{"compound": "MnIr3Al2 intermetallic", "space_group": "No. 164", "system": "germanium-for-aluminum substitution (GeAl), on 1 of 12 sublattice sites", "method": "r²SCAN", "remark": "doubtful", "total spin moment m_s of the cell [Bohr magnetons]": 26.06}
{"compound": "Al3B5N5P3", "space_group": "Cm", "system": "neutral B interstitial, 32-atom cell", "method": "vdW-DF-cx", "remark": "doubtful", "total spin moment m_s of the cell [Bohr magnetons]": 0.188, "largest single-site spin moment (m_max) [Bohr magnetons]": 0.041}